Simulation summary

GGA-PBEsol gives the O-doped Σ17(530)[001] symmetric tilt grain boundary in bcc Mo (1.15 at/nm² of solute) (remark: the same calculation in r2SCAN missed its lab check) a most negative segregation energy among the sites, from the most stable site in bulk Mo (negative = attractive) of -2.23 eV.